DFT results

Task: estimate the MS-PBEl result for the (110) surface of LaAu2 in Imma (9.8 Å film) (remark: doubtful: it includes the strain energy of another functional's geometry).
Answer: surface energy 0.95 J/m²

Q: What does SevenNet-0 (machine-learned potential) give for Ta4Mo3 (11-20) in R3m (9.1 Å slab)?
A: The surface energy is 2.41 J/m².

Task: estimate the PET-MAD-S 1.6 (machine-learned potential) result for AgCuGeSe3 (010) in Cc (12.1 Å slab).
Answer: surface energy 0.33 J/m²

Task: estimate the PBEsol result for the (110) surface of RuCo2Ni2Al5 in P4mm (8.2 Å film).
Answer: surface energy 2.10 J/m²

Q: What does r2SCAN give for ordered Mg0.5Cd0.5S0.5Se0.5 (010) in Pm (14.6 Å slab)?
A: The surface energy is 0.50 J/m².

Task: estimate the r2SCAN result for V6Ga2C (101) in I4/mmm (8.8 Å slab).
Answer: surface energy 2.37 J/m²

Task: estimate the HISS result for the (010) surface of Zr2TiIr2In3 in Amm2 (19.3 Å film) (remark: doubtful: it includes the strain energy of another functional's geometry).
Answer: surface energy 2.08 J/m²

Q: What does HSE06 give for the (110) surface of Hf2ZrNi in P4/mmm (8.9 Å film) (remark: doubtful: it includes the strain energy of another functional's geometry)?
A: The surface energy is 1.64 J/m².

Q: What does r2SCAN give for the (110) surface of Rh8Ni in I4/mmm (5.6 Å film)?
A: The surface energy is 2.51 J/m².

Task: estimate the HSE06 result for BaCaZnP2 (100) in Cmc2_1 (6.3 Å slab).
Answer: surface energy 0.91 J/m²

Task: estimate the mBEEF result for MgRuGa (100) in Amm2 (10.5 Å slab) (remark: doubtful: it includes the strain energy of another functional's geometry).
Answer: surface energy 1.38 J/m²

Q: What does WC give for ordered NaNbSe1.5S0.5 (11-20) in P3m1 (5.2 Å slab) (remark: doubtful: it includes the strain energy of another functional's geometry)?
A: The surface energy is 1.01 J/m².

Task: estimate the PBEsol result for HfPtNiIn (110) in F-43m (9.0 Å slab).
Answer: surface energy 1.56 J/m²

Task: estimate the LDA result for Sc2In2S (11-20) in R-3m (3.5 Å slab) (remark: doubtful: it includes the strain energy of another functional's geometry).
Answer: surface energy 1.00 J/m²

Q: What does PBEsol give for a (110)-oriented surface of silver aluminium oxide (AgAlO2) in I-42d (10.5 Å slab)?
A: The surface energy is 1.36 J/m².

Task: estimate the BEEF-vdW result for Cs2PdH4 (100) in P4_2/mnm (9.2 Å slab) (remark: doubtful: it includes the strain energy of another functional's geometry).
Answer: surface energy 0.21 J/m²